Calculated properties

Crystal, Symmetry, System, Theory, Remark, Result
WNb, P42/mmc, same cell size and shape as WMo, DFT-HSE06, -, mean density of states in a window of roughly ±0.2 eV centred on EF 0.739 states/eV per atom
Na2AgP, Cmcm, -, DFT-PBEsol, -, ΔHf -0.3 eV per atom
ZrNbW2C2, Pm, -, DFT-r2SCAN, -, mean density of states in a window of roughly ±0.2 eV centred on EF 0.382 states/eV per atom; ħω_p (directional average) 3.874 eV; ρ0λ averaged over transport directions 16.15 10⁻¹⁶ Ω m²
LaGdCo6B4, P6/mmm, -, WC, -, mean density of states in a window of roughly ±0.4 eV centred on EF 0.602 states/eV per atom; spin polarization near the Fermi level 2.38 %; largest on-site spin moment 6.896 μ_B
W2IrNi, Pmm2, -3% strain applied along the [100] axis, DFT-HSE06, -, wavenumber of the lowest-lying optical phonon at the Brillouin zone centre (negative if imaginary) 88.20 1/cm
AuCu3Zn4, P4/mmm, +1.5% [100]/[001] shear strain, PET-OMat-S (machine-learned potential), without LO-TO splitting, highest Γ-point phonon frequency 200 1/cm
MoPd2Ir, Cmcm, -, SOGGA11, -, bulk modulus B0 233 GPa
PtS, P42/m, -1.5% strain applied along the [110] axis, DFT-PBEsol, -, strain energy 1.691 meV per atom; longitudinal stress in uniaxial tension (+) or compression (−) -2.126 GPa